When HfTiSi2 in Cmmm is calculated with DFT (LDA), the cell volume per atom is 15.2 Å³ per atom.
When SnGeO4 in Pmn21 (+2% biaxial strain in the (010) plane, other dimensions held) is calculated with vdW-DF-cx, the strain energy is 10.64 meV per atom and the mean in-plane stress (negative in compression) is 7.387 GPa.